Calculations on an O atom (bonded to C and Si; O-C 1.41 Å, O-Si 1.68 Å) of intact adsorbed Si(OEt)4 on OH-terminated amorphous HfO2 (6.7 OH nm⁻²) (adsorbed at an areal density of 0.84/nm²) with HSE06 ΔSCF on r2SCAN+rVV10 geometries (remark: its lab check passed, but had no case like this; one small patch, and a learned potential made the glass; a bond of the surface opens) yield a binding energy Eb of the oxygen 1s level with respect to the vacuum level of the surface without adsorbates (calibrated to one measured line) of 536.45 eV and an O 1s binding energy shift relative to the substrate peak of 2.10 eV.

With a collision-limit estimate on r2SCAN-D4//PBE0-D3(BJ), we obtain for the gas-phase reaction WF5 → WF4 + F (remark: not checked against measurements) a log10(k∞,max/s⁻¹) at 200 °C of -35.8, a log10(k∞,max/s⁻¹) at 300 °C of -26.7 and a log10(k∞,max/s⁻¹) at 400 °C of -20.3.

Calculations on BHOC(CH3)(CHC(CH3)(O))* on Mo(111) with RPBE//rev-vdW-DF2 (remark: the same calculation in rev-vdW-DF2 missed its lab check) yield a ΔE_form (ref. BH3(g), H2O(g), CH4(g), H2(g)) of 3.50 eV.

With rev-vdW-DF2, we obtain for Zn in place of one Si atom 2.5 Å below the Ni/Si-terminated NiSi(111) surface (axes b < a < c) a height of the zinc atom over the uppermost atoms of the pristine surface of -2.40 Å, a Zn displacement from the ideal lattice site of 0.11 Å, a minimum Zn–Ni interatomic distance of 2.38 Å, a minimum Zn–Si interatomic distance of 2.66 Å, an AIM atomic charge q_Zn of 0.29 e and a largest host-lattice atomic displacement u_max of 0.24 Å.

Calculations on an S atom (bonded to 2 H, and to 2 Rh of the surface) of intact adsorbed H2S on bare Rh(111) (coverage 1.01 per nm²) with RPBE ΔSCF on r2SCAN+rVV10 geometries (remark: not checked against measurements; at best metastable, as a reacted form is lower) yield a S 2p3/2 binding energy shift relative to S bonded to 2 H in gas-phase H2S, with the work function of the adsorbate-free surface added of -1.08 eV.

Calculations on RhAl (CsCl prototype), Σ3 (112)[1-10] symmetric tilt grain boundary, W on Rh site (Rh-site substitution, d = 1.4 Å from the GB plane, GB area per solute 0.87 nm²) with DFT (r2SCAN) (remark: not checked against measurements) yield an E_seg vs. substitutional solute in bulk RhAl (E_seg < 0: segregation favored) of 0.04 eV.

Calculations on the electron-induced cleavage of a free Si5H12 molecule into neutral Si(SiH3)3, the SiH3⁺ fragment ion and 2 outgoing electrons with ωB97M-V//ωB97X-D3(BJ) (remark: not checked against measurements) yield a 0 K thermochemical limit for the reaction of 11.14 eV.

Calculations on CH_ad → Cad + H_ad on the (111) surface of Pt with optB88-vdW//rev-vdW-DF2 (remark: not checked against measurements) yield a reaction energy relative to isolated adsorbed species, without coadsorbate interactions of 0.55 eV.

With LAK on r2SCAN geometries, we obtain for an O atom (bonded to 2 Ga and 2 Zn; to 2 Ga and 1 Zn without the defect; 3.89 Å from the defect) at interstitial H (charge -1; as H on metal; nearest metals Ga at 1.6 Å, Ga at 2.2 Å, Ga at 3.0 Å, Zn at 3.1 Å and Zn at 3.3 Å) in amorphous Ga-Zn oxide (Ga:Zn = 1:1) (remark: such values missed their lab check; a learned potential made the glass; usually not the lowest form at this charge; the sign means little, as η is near 1) a ¹⁷O QCC (C_Q) of -1.48 MHz.

Calculations on Ta in an interstitial position in zinc-blende InP in F-43m, #216 with DD-RSH-CAM (remark: a lower state may be missing; spin-orbit coupling matters here, and is left out; less sure for a partly filled d or f shell; a charge may not be stable; an unsure finite-size correction; this method missed its lab check) yield a (5+/4+) transition level above the valence band of 0.24 eV and a (5+/4+) transition level below the conduction band of 1.21 eV.

Calculations on CH2N(a) → HCN(a) + H(a) on the Al-terminated (110) face of Al3Ti with optB88-vdW//rev-vdW-DF2 (remark: the same calculation in rev-vdW-DF2 missed its lab check) yield a transition-state energy relative to the adsorbed reactant of 1.16 eV.

Calculations on the gas-phase dissociation HfF4(NCMe) → HfF3(NCMe) + F (NCMe: acetonitrile) with PBE0-D3(BJ)//ωB97X-D3(BJ) (remark: not checked against measurements) yield a bond cleavage energy at 0 K of 6.22 eV.